SrSF [No. 12] by r²SCAN → dNN(S–S) 2.10 Å, shortest Sr–F bond length 2.48 Å
AcReO₄F₂ [No. 1] by r²SCAN → shortest Re–O bond length 1.72 Å, shortest Ac–F bond length 2.42 Å
Cs2Cu3PuCl12 [C2/m] by r2SCAN+U+rVV10 → shortest Cu–Cl bond length 2.26 Å, shortest Pu–Cl bond length 2.60 Å, shortest Cs–Cl bond length 3.67 Å
Y₂Cr₄Co₃C₃ [No. 15] by r²SCAN → shortest Cr–C bond length 1.96 Å, shortest Y–C bond length 2.41 Å, dNN(Co–Co) 2.57 Å
Sr2Cu2TeO6Br2 [P21/c] by r²SCAN → shortest Te–O bond length 1.92 Å, shortest Cu–O bond length 1.93 Å, shortest Sr–O bond length 2.48 Å, shortest Cu–Br bond length 3.00 Å
Zr₆In₂C [No. 123] by r²SCAN → shortest Zr–C bond length 2.28 Å, dNN(Zr–Zr) 3.13 Å, shortest Zr–In bond length 3.19 Å
Zr2AgC [Cmcm] by r²SCAN → shortest Zr–C bond length 2.27 Å, dNN(Ag–Ag) 2.78 Å
inverse perovskite Pr₃InN by r2SCAN+rVV10 → shortest Pr–N bond length 2.53 Å, shortest Pr–In bond length 3.58 Å
Y₅Sn₃S [No. 193] by r²SCAN → shortest Y–S bond length 2.77 Å, shortest Y–Sn bond length 3.14 Å
Cs₂Ga₆Ge₃S₁₄ [No. 164] by r2SCAN+rVV10 → shortest Ge–S bond length 2.22 Å, shortest Ga–S bond length 2.28 Å, shortest Cs–S bond length 3.66 Å
YU₂O₆ [No. 44] by r2SCAN+U → shortest U–O bond length 2.21 Å, shortest Y–O bond length 2.32 Å
NH₄Y(C₂O₄)(SO₄)·H₂O [No. 14] by r2SCAN+rVV10 → shortest H–O bond length 0.97 Å, shortest N–H bond length 1.02 Å, shortest C–O bond length 1.25 Å, shortest S–O bond length 1.47 Å, shortest Y–O bond length 2.31 Å
Pd₂CuAu [No. 166] by r²SCAN → shortest Pd–Cu bond length 2.60 Å, dNN(Au–Au) 2.79 Å
Co₃(SeO₃)₃·H₂O [No. 2] by r2SCAN+U → shortest H–O bond length 0.97 Å, shortest Se–O bond length 1.67 Å, shortest Co–O bond length 1.99 Å
Cs₂SiF₆ [No. 225] by r²SCAN → shortest Si–F bond length 1.70 Å, shortest Cs–F bond length 3.18 Å
C8H12BrN3O3S [P21] by r2SCAN+rVV10 → shortest H–Br bond length 2.23 Å
TlNpNbO6 [P-31c] by r²SCAN → shortest Nb–O bond length 2.00 Å, shortest Np–O bond length 2.06 Å, shortest Tl–O bond length 2.86 Å
ThCu₄Al₈ [No. 139] by r²SCAN → dNN(Cu–Cu) 2.56 Å, shortest Cu–Al bond length 2.57 Å, dNN(Al–Al) 2.65 Å, shortest Th–Al bond length 3.10 Å
La₆Zn₇ [No. 166] by r²SCAN → dNN(Zn–Zn) 2.70 Å, shortest La–Zn bond length 3.14 Å, dNN(La–La) 3.17 Å
La₂BiF₁₁ [No. 72] by r²SCAN → shortest Bi–F bond length 2.10 Å, shortest La–F bond length 2.25 Å
CsMoF₆ [No. 71] by r2SCAN+U → shortest Mo–F bond length 1.88 Å, shortest Cs–F bond length 2.98 Å
LiAu₆In [No. 187] by r²SCAN → dNN(Au–Au) 2.85 Å, shortest Au–In bond length 2.90 Å, shortest Li–Au bond length 2.90 Å
CaSc3Ag4 [P4/mmm] by r²SCAN → shortest Sc–Ag bond length 2.93 Å, shortest Ca–Ag bond length 3.09 Å
Rb2Na2BaF7 [C2/m] by r²SCAN → shortest Na–F bond length 2.16 Å, dNN(F–F) 2.29 Å, shortest Ba–F bond length 2.64 Å, shortest Rb–F bond length 2.71 Å